compound, space group, functional, volume [Å³ per atom]
orthorhombic Ir₂NbSb₂Y, "Pmn2₁, orthorhombic", r2SCAN, 21.5
rhombohedral AlAu₄Ga₂Sr, "R3̄m, rhombohedral", r2SCAN, 20.2
K2Ho2PaSe6, C2/m, r2SCAN+rVV10, 31.0
HfNI, R-3m, r2SCAN+rVV10, 20.6
orthorhombic NiO₄RhZn, "Imma, orthorhombic", r2SCAN+U, 10.6
orthorhombic In₄La₃Mg₄, "Immm, orthorhombic", r2SCAN, 27.4
monoclinic HfPuRb₂Te₄, "P2/m, monoclinic", r2SCAN+rVV10, 35.4
monoclinic Cl₆CuHK₂, "P2₁/c, monoclinic", r2SCAN+rVV10, 24.3
Y3Ir2Ga, P4/mmm, r2SCAN, 20.9
tetragonal NTiV₂, "P4/nmm, tetragonal", r2SCAN, 11.7
IrSi3As2, P1, r2SCAN, 18.1
LaZrSbO6, P312, r2SCAN, 14.5
monoclinic lithium yttrium tungstate (LiYW₂O₈), "P2/c, monoclinic", r2SCAN, 12.2
tetragonal Ag₆GaSn, "P4/mmm, tetragonal", r2SCAN, 17.9
triclinic C₁₃H₂₄ClNO, "P1̄, triclinic", r2SCAN+rVV10, 8.2
monoclinic FeMn₄O₈, "C2/m, monoclinic", r2SCAN+U, 11.7